According to r2SCAN, a Si dangling bond with three N back-bonds plus an added H atom near the interface between Si3N4 and GaN(1-100) (in the amorphous Si3N4, 4.5 Å away from interface 1) (remark: one site in one model; this method missed its lab check) has a r(Si-H) at charge 0 of 1.455 angstrom, a harmonic Si–H stretching wavenumber in charge state 0 of 2404 1/cm, an anharmonic ν(Si-H), q = 0 of 2345 1/cm, a harmonic Si-D bond-stretching wavenumber, charge state q = 0 of 1729 1/cm and an anharmonic Si-D stretch wavenumber at charge state 0 of 1699 1/cm.